Calculated properties

Within DFT (r2SCAN), KNaBe2F6 (space group C2/c) is found to have a calculated lowest direct bandgap of 8.27 eV.
C7H8N2O2 (space group Cc) was studied in r²SCAN+rVV10 shifted to the HSE06 gap, where its n(0) equals 2.02, its ion-clamped dielectric constant equals 4.08, its n(589 nm) equals 2.34, its Δn (long-wavelength limit) equals 0.948, its Δn(589 nm) equals 1.544 and its absorption threshold for vertical transitions at α = 1 μm⁻¹ equals 2.71 eV.
Within r²SCAN+rVV10, C17H13AgClN3S (space group P-1) is found to have a formation enthalpy of 0.01 eV atom⁻¹.
ZrPt5Au2 (space group Fmmm) was studied in DFT (r2SCAN), where its Bader volume averaged over Zr sites equals 11.6 Å³, its Bader volume averaged over Pt sites equals 17.2 Å³ and its Bader volume averaged over Au sites equals 16.6 Å³.
Within r²SCAN+SOC, ReB2-type MnB2 is found to have a magnetic anisotropy constant K of -0.16 MJ/m³ and an anisotropy energy E_ani of -0.024 meV per magnetic atom.
PdZrTe2 (space group P3m1) was studied in r²SCAN+rVV10, where its Te 5p electron count per atom (filled states) equals 4.4 and its barycentre of the filled part of the Te 5p band referenced to the valence band edge E_v equals -3.33 eV.
Within DFT (r2SCAN), CaThB8 (space group Cmmm) is found to have a D(E_F) with spin-orbit interaction of 0.16 per eV per atom.
Within DFT (r2SCAN), YbAl2Ge2 (space group P-3m1) (remark: metallic, and in good metals electrons carry most of the heat) is found to have a bulk modulus divided by modulus of rigidity of 1.54, a longitudinal acoustic velocity of 4.63 km/s, a v_t of 2.73 km/s, an average acoustic velocity of 3.02 km/s, a T_D of 327 K and a minimum phonon thermal conductivity of 0.74 W/m-K.